{"compound": "zinc-blende gallium arsenide", "system": "Pd replacing Ga (Pd_Ga), charge -1, spin 1, about C3v symmetry, nucleus: As with 4 Ga at 2.44 to 2.45 Å, 6.25 Å from the atom with the most spin, mean of 3 alike", "method": "HSE", "remark": "the ground state is unsure; sensitive to the k-mesh; the isotropic part lacks core polarization; in a test radical the isotropic part was over 25% off the all-electron value", "principal ⁷⁵As hyperfine value (smallest in size) [MHz]": 7.13, "principal ⁷⁵As hyperfine value (middle in size) [MHz]": 7.36, "principal ⁷⁵As hyperfine value (largest in size) [MHz]": 14.5}